Q: What does BEEF-vdW give for the Cd_In defect in In1 N1 Ti4 in P21/m (1/4 substitution) (remark: doubtful: it includes the strain energy of another functional's geometry)?
A: The substitution energy E_sub is 0.49 eV.

Q: What does DFT-r2SCAN give for S3 Sn1 Zr1 in Pnma?
A: The average electron effective mass is 0.79 m_0.

Task: estimate the GAM result for a (10-10) slab of Am1 Cl3 in P63/m (12.7 Å thick layer) (remark: doubtful).
Answer: electronic density of states near the Fermi level (within about 0.2 eV) 1.697 states/eV per atom and spin polarization near the Fermi level 100 %

Q: What does vdW-DF-cx give for the Al_As^× defect in Al3 As2 Ga1 Sb2 in P-4m2 (32-atom host supercell, chemical potentials taken from the elemental phases) (remark: doubtful: it includes the strain energy of another functional's geometry)?
A: The ΔE_f is 3.04 eV.